crystal & space group & case & method & remark & result \\
\hline
Nb$_2$CN & Imm2 & - & r²SCAN & - & bulk modulus 303 GPa \\
TeSeF & P$\bar{1}$ & - & rVV10 & - & calculated band gap 0.00 eV \\
CrB-type ZrAl & - & substitutional tantalum on the zirconium site (Ta$_{Zr}$), 1 in 12 & optB88-vdW & - & density of states within about 0.4 eV of the Fermi level 0.771 states/eV per atom \\
MoCuAl$_4$ & P4/mmm & substitutional iron on the copper site (Fe$_{Cu}$), 1 in 4 & PBEsol+DMFT & - & largest lasting moment of a d shell in the paramagnet 1.457 μB; largest instantaneous moment of a d shell 1.981 μB \\
hexagonal cesium vanadium trichloride(11$\bar{2}$0) slab & P6$_3$/mmc & 14.4 Å film & mBEEF & not the ground state & largest spin moment on one atom 2.688 μB \\
AgSnCl$_3$(10$\bar{1}$0) slab & R$\bar{3}$ & 4.1 Å film & HSE & - & electron affinity 2.65 eV \\
TiVSn$_2$S$_8$ & C2/m & neutral interstitial titanium (Ti$_{i}$), 24-atom cell, from the pure elements & GGA-PBEsol & - & formation energy -2.62 eV \\
MnReFe$_4$Al$_6$ & C2/m & - & GGA-PBEsol & - & magnetic moment 0.45 μB/atom \\
Ti5Ru4Rh & P4/mmm & (110) surface, 4.3 Å film & optB88-vdW & - & density of states within about 0.2 eV of the Fermi level 0.655 states/eV per atom \\
RhTeBr & P3m1 & - & LDA+SOC & - & formation energy -0.55 eV/atom \\
V$_3$Co$_7$ & C2/m & - & MACE-MPA-0 (machine-learned potential) & - & bulk modulus 212 GPa \\
FeCo2Ni & R3m & (11-20) surface, 4.9 Å film & HSE & - & calculated band gap 0.00 eV \\
FrKCl$_2$ & R$\bar{3}$m & neutral lithium interstitial defect (Li$_{i}$), 28-atom cell & GGA-PBEsol & doubtful: the moment doesn't fit the electron count, so bands are partly filled on this k-mesh & calculated widest gap near the Fermi level 4.086 eV; calculated gap between filled and empty levels 0.000 eV \\
Mn$_4$N$_3$ & I4/mmm & substitutional copper on the manganese site (Cu$_{Mn}$) (5-fold site), 1 in 20 & GGA-PBEsol & - & density of states within about 0.4 eV of the Fermi level 0.640 states/eV per atom; spin polarisation near the Fermi level -11.95 %; net spin moment of the cell 0.594 μB; largest spin moment on one atom 2.461 μB \\
TlInF$_3$(110) slab & C2/m & 12.5 Å film & vdW-DF3-opt1 & doubtful: it includes the strain energy of another functional's geometry & surface energy 0.32 J/m2 \\
NaCd$_2$InS$_4$(100) slab & I$\bar{4}$2m & 6.0 Å film & GGA-PBEsol & - & surface energy 0.54 J/m2 \\
ThTa2O7 & P-1 & neutral O vacancy (site 4 of 7), 40-atom cell, from the pure elements & MACE-MPA-0 (machine-learned potential) & - & formation energy 5.22 eV \\
scheelite-type barium molybdate & I4$_1$/a & substitutional erbium on the molybdenum site (Er$_{Mo}$), 1 in 4 & HSE & - & calculated gap between filled and empty levels 2.191 eV; net spin moment of the cell 6 μB; largest spin moment on one atom 3.054 μB \\
HfMnO4 & P2/c & neutral O vacancy (next to 1 Hf and 2 Mn), 24-atom cell, from the pure elements & SCAN+rVV10 & not the ground state; doubtful: it includes the strain energy of another functional's geometry & formation energy 4.08 eV \\
stannite-type copper cadmium tin selenide & - & substitutional manganese on the copper site (Mn$_{Cu}$), 1 in 10 & GGA-PBEsol & doubtful: the moment doesn't fit the electron count, so bands are partly filled on this k-mesh & net spin moment of the cell 4.37 μB; largest spin moment on one atom 3.997 μB \\
Sc$_2$CoSiGe & C2/m & - & r²SCAN & - & lattice constant a 9.899 Å; lattice constant b 3.950 Å; lattice constant c 9.537 Å \\
La$_2$Ru$_4$AlIn$_3$B$_2$ & I4mm & - & OFR2 & - & volume 18.0 Å³/atom \\
Au$_4$SiO$_4$ & P4$_2$/n & - & SevenNet-l3i5+D3(BJ) (machine-learned potential) & doubtful: it relaxed to a cell whose proportions differ from the given one's by over 8% & elastic constant C44 23.06 GPa; Poisson's ratio (Hill average) 0.416; longitudinal speed of sound in a polycrystal 3.490 km/s; transverse speed of sound in a polycrystal 1.320 km/s; elastic Debye temperature 183.3 K \\
Ba2IrZnO6 & Fm-3m & Cl substituting for O, 1 in 18 & HSE & not the ground state; doubtful: the run may have ended in a false, metastable or unconverged electronic or spin state & calculated widest gap near the Fermi level 0.772 eV; calculated gap between filled and empty levels 0.000 eV \\
ilmenite-type zinc metatitanate(10$\bar{1}$1) slab & - & 4.2 Å film & HISS & - & electron affinity 2.28 eV \\
PdNi$_2$P(010) slab & Cmcm & 8.3 Å film & HSE & - & calculated band gap 0.00 eV \\
Ti$_2$CoGa$_3$ & P6$_3$/mmc & - & PET-OMat-S (machine-learned potential) & - & shear modulus (Hill average) 84.03 GPa; Young's modulus (Hill average) 207.9 GPa; elastic constant C11 220.6 GPa; elastic constant C12 72.58 GPa; elastic constant C13 87.31 GPa; elastic constant C33 255.2 GPa \\
LaPdCuSn$_2$(100) slab & P4/nmm & 4.5 Å film & r²SCAN & - & density of states within about 0.2 eV of the Fermi level 0.706 states/eV per atom \\
Ca$_2$HfIr$_3$(10$\bar{1}$0) slab & P6$_3$/mmc & 9.8 Å film & r²SCAN & doubtful & density of states within about 0.2 eV of the Fermi level 0.633 states/eV per atom \\
InAl7As7Sb & Cm & neutral Al-on-As antisite (site 1 of 7), 48-atom cell & r²SCAN & - & mean outward shift of the defect site's first shell of neighbours 0.101 Å; largest shift of a host atom 0.130 Å \\
Hf2IrAl3 & R-3m & neutral Al-on-Hf antisite, 24-atom cell & r²SCAN & - & mean outward shift of the defect site's first shell of neighbours -0.016 Å; largest shift of a host atom 0.168 Å \\
Hf$_5$AgSn$_3$ & P6$_3$/mcm & neutral hafnium-on-tin antisite defect (Hf$_{Sn}$), 36-atom cell, from the pure elements & r²SCAN & - & formation energy 1.68 eV \\